Calculated properties

According to DFT-r2SCAN, a Si dangling bond (backed by three N) after F addition, near the interface of Si3N4 on the polar faces of GaN (1.0 Å into the amorphous Si3N4 from interface 2, the N face, (000-1), of GaN against Si3N4) (remark: one site in one model; the site was built around H, so may be tight; a lower structure may be missing; not checked against measurements) has a passivation reaction energy (negative if exothermic) exchanging atoms with F2 molecules (Fermi level at mid-gap of GaN) of -4.73 eV and a passivation reaction energy (negative if exothermic) from HF, releasing 1/2 H2 (Fermi level at mid-gap of GaN) of -1.92 eV.